| Formula | Space group | Method | Remark | Formation enthalpy [eV per atom] |
|---|---|---|---|---|
| MoHfSi$_{2}$C$_{4}$ | P3m1, trigonal | r2SCAN | - | 0.07 |
| WNb$_{2}$MoSe$_{8}$ | Pmm2, orthorhombic | OFR2 | doubtful: it includes the strain energy of another functional's geometry | -0.80 |
| GaCaP$_{2}$O$_{8}$ | C2/m, monoclinic | AM05 | doubtful: it includes the strain energy of another functional's geometry | -2.19 |
| AlFeGe | P4$_{2}$/mmc, tetragonal | SevenNet-0 (machine-learned potential) | - | -0.27 |
| Pt7In3 | C2/m | r2SCAN-L | doubtful: it includes the strain energy of another functional's geometry | -0.41 |
| InGeSb | Cm, monoclinic | PET-MAD-S 1.6 (machine-learned potential) | - | 0.14 |
| NiMnTe$_{2}$O$_{8}$ | P-3m1, trigonal | MS2 | doubtful: it includes the strain energy of another functional's geometry | -1.12 |
| Pd$_{2}$Ta$_{5}$ | I4/mmm, tetragonal | LAK | doubtful: it includes the strain energy of another functional's geometry | -0.16 |
| Pd$_{2}$TiHfGe$_{4}$ | P4mm, tetragonal | PBEsol | - | -0.57 |
| Al$_{7}$GaAs$_{8}$ | Pmm2, orthorhombic | PBEsol | - | -0.42 |
| AgScCs$_{2}$Br$_{6}$ | Fm-3m, cubic | PET-MAD-S 1.6 (machine-learned potential) | - | -1.87 |
| Zn$_{2}$Cd$_{2}$SeTe$_{3}$ | Fmm2, orthorhombic | PET-OMAD-S (machine-learned potential) | - | -0.43 |
| HfH2Se2 | C2/m | r2SCAN+D3(BJ) | - | -0.92 |
| Ni$_{2}$PtSc$_{4}$Ge | R-3m, rhombohedral | PBEsol | - | -0.77 |
| ScLuCs$_{2}$Te$_{4}$ | R-3m, rhombohedral | r2SCAN | - | -1.53 |
| ordered Ni3In0.5Al0.25Ga0.25 | I4/mmm, #139 | r2SCAN | doubtful: it includes the strain energy of another functional's geometry | -0.20 |